Simulation summary

TM predicts that a neutral C_i center in Ir3Pt [I4/mmm] (Pt-rich case, periodic cell with 32 atoms) has a defect formation energy of 2.20 eV.
WC predicts that a neutral H interstitial in InGa3P2As2 [P-4m2] (32-atom cell, from the pure elements) (remark: doubtful: it includes the strain energy of another functional's geometry) has a defect formation energy of 1.60 eV.
PBEsol gives a neutral Ag vacancy in Co4Ni3Ag [P2/m] (32-atom cell, from the pure elements) a defect formation energy of 0.27 eV.
SevenNet-0 (machine-learned potential) gives a neutral Cu_As center (next to 3 Ca and 6 Cu) in CaCuAs [P31m] (27 atoms per supercell, pure elements as reference) a defect formation energy of 1.69 eV.
HSE06 predicts that a neutral N_i center in CaAu2Zn5 [Immm] (24 atoms per supercell, pure elements as reference) (remark: doubtful: it includes the strain energy of another functional's geometry) has a defect formation energy of 1.15 eV.
r2SCAN predicts that a neutral Va_Mg center (12-fold site) in BaMg6Ga4 [P-6m2] (33 atoms per supercell, pure elements as reference) has a defect formation energy of 0.64 eV.
r2SCAN+SOC predicts that a neutral Y_i center in Y8C4Bi [C2/m] (26 atoms per supercell, pure elements as reference) (remark: doubtful: it includes the strain energy of another functional's geometry) has a defect formation energy of 3.25 eV.
r2SCAN gives a neutral Va_La center in La2RuPt3P4 [P-4m2] (30 atoms per supercell, pure elements as reference) a defect formation energy of 4.60 eV.